Calculated properties

## RbKW2O6 (Fm-3m)
r2SCAN+rVV10 results
remark: doubtful: the cell and its end members may not have kept one structure
E_mix (ref. KWO3 and RbWO3, both Pm-3m): 2.525 meV atom⁻¹